DFT results

ordered Hf0.5Zr0.5O2 [Pc], Ti substitutional on Hf complexed with a Sr substitutional on Hf (Ti_Hf–Sr_Hf), an ordered alloy, in its lowest form at each charge
functional: DD-r2SCAN
remark: the pair may not be bound; not checked against measurements
(-2/-3) triple acceptor level above the valence band: 4.55 eV
pressure coefficient of the (-2/-3) charge transition level with respect to the valence band edge: 25 meV/GPa
∂(E_CBM − ε(-2/-3))/∂P: -11 meV/GPa

β-gallium sesquioxide [C2/m], S substitutional on O complexed with a S substitutional on O (S_O–S_O), in its lowest form at each charge
functional: DFT-r2SCAN
remark: not checked against measurements
P_min (q = +2, EF at VBM), lowest principal value of the elastic dipole tensor Pij (P > 0 for expansion): 11.9 eV
median eigenvalue of Pij for q = +2 and EF = Ev (positive = lattice expansion): 24.4 eV
largest elastic dipole eigenvalue at charge +2, Fermi energy at the valence-band maximum (positive if the lattice expands): 33.2 eV

the aqueous cleavage of the Sn-O bond of Sn(OH)-OSnOH (a cluster model of SnO) by HF2⁻, 3 further explicit waters, etchant at 1 mol/L, a path on which the metal first binds the new group
functional: PBE0-D3(BJ)/SMD//B3LYP-D4
remark: this method missed its lab check; the change with temperature is unreliable; rough, as its top isn't a saddle; the metal has fewer neighbors than in many solids, so may react far more easily than its film; the metal may hold too few waters; ωB97M-V's barriers on metals are below measured ones; forms with a further bridge, which can be much lower, were left out
log10 of the per-bond transition state theory rate in s⁻¹ at 80 °C in 1 M etchant: 9.6

F_i in a-In-Zn-O (In:Zn = 1:1)
functional: HISS
remark: a learned potential made the glass; not checked against measurements; a lower hop is often missed; one hop doesn't show how mobile it is
site-to-site standard deviation of the lowest single-hop migration barrier of F in charge state -1: 0.49 eV

wurtzite-phase Al0.67Sc0.33N (0001) layer between two grounded Ti-terminated TiN (111) contacts, 8 cation planes thick, ordered alloy with zigzag chains of the rarer cation, rock-salt TiN strained to fit the film, abrupt single-domain model, polarized from bottom to top, with one N vacancy in the layer of cation plane 7 from the bottom, one per 55 Å², neutral cell, planes counted from the interface that the polarization points away from
functional: r2SCAN+rVV10
remark: not checked against measurements; the electrode is strained by up to 5.6%
change in band position relative to the Fermi level in cation plane 7 on introducing the defect: -0.70 eV
change in band position relative to the Fermi level in cation plane 8 on introducing the defect: -0.30 eV

bare m-ZrO2(-111) surface, Si atom (bonded to 3 H and Si, and to O of the surface) of intact adsorbed Si2H6, coverage 0.75 per nm²
functional: r2SCAN ΔSCF on r2SCAN+rVV10 geometries
remark: not checked against measurements; at best metastable, as a reacted form is lower
Si 2p3/2 binding energy shift relative to Si bonded to 3 H and Si in gas-phase Si2H6: -1.00 eV
initial-state contribution to the Si 2p3/2 core-level shift relative to Si bonded to 3 H and Si in gas-phase Si2H6: 0.64 eV
Si 2p3/2 BE shift due to final-state effects (ref. Si bound to 3 H and Si in Si2H6 vapour): -1.64 eV

rhombohedral perovskite lanthanum aluminium oxide, Cu substitutional on Al (Cu_Al), net spin 2 μB at charge 0 and 1 μB at charge -1
functional: DFT-r2SCAN
remark: such values missed their lab check
E_rel (q = 0, from the q = -1 geometry): 0.90 eV
Huang–Rhys factor for lattice relaxation after the charge-state change -1 → 0, evaluated in charge state 0: 21
ħω_eff, charge state q = 0, along the 0/-1 configuration coordinate: 34 meV
E_rel (q = -1, from the q = 0 geometry): 0.98 eV
Huang–Rhys factor for lattice relaxation after the charge-state change 0 → -1, evaluated in charge state -1: 23
ħω_eff, charge state q = -1, along the 0/-1 configuration coordinate: 35 meV

4H-carborundum [P63mc], C vacancy complexed with a N substitutional on C (V_C–N_C), on the hexagonal site of C and the quasi-cubic site of C, net spin 1 μB at charge 0 and 0 μB at charge -1
functional: DFT-HSE06
remark: such values missed their lab check
emission FWHM at 0 K for electron capture in charge state 0: 0.41 eV
PL FWHM (0 K, hole capture, initial charge -1): 0.39 eV